CuAl2-type FeSn2(101) surface, 6.1 Å thick; GGA-PBEsol (remark: not the ground state); calculated band gap 0.0 eV